formula & space group & theory & average nearest-neighbor distance at the 4-coordinate Sb site [Å] \\
\hline
Zn$_2$Ge$_2$P$_3$Sb & C2, No. 5 & r2SCAN & 2.588 \\
GaAl2N2Sb & P21 & r2SCAN & 2.649 \\
ordered Ga$_{0.75}$Al$_{0.25}$Sb & Cm, No. 8 & r2SCAN & 2.714 \\
In$_4$N$_3$Sb & Pm, No. 6 & r2SCAN & 2.715 \\
Ga2Al2N3Sb & Cm & r2SCAN & 2.744 \\
GaAlSb2 & C2/m & r2SCAN & 2.719 \\
Ga$_2$SbB$_2$P$_5$ & Cm, No. 8 & PBEsol & 2.733 \\
Mg$_2$Si$_2$P$_3$Sb & C2, No. 5 & r2SCAN & 2.659 \\
ordered InSb$_{0.75}$P$_{0.25}$ & Cm, No. 8 & r2SCAN & 2.816 \\